Computed values

According to GGA-PBEsol, intergranular diffusion of H along the Σ13 (431)[-111] symmetric tilt grain boundary of bcc Mo (remark: the same calculation in r2SCAN missed its lab check) has an E_segr vs the solute in its ground-state site in bulk Mo (<0 = bound) of -0.82 eV.
According to GGA-PBEsol, Ta diffusion along the coincidence interface of Mo(110) with Ti-terminated TiN(111) (matched at 14:13 surface cells, rotated by 0.8°, TiN strained by 0.2% and -2.7%) (remark: the same calculation in r2SCAN missed its lab check; an idealized interface) has an E_segr vs the solute in its ground-state site in bulk Mo (<0 = bound) of 0.07 eV.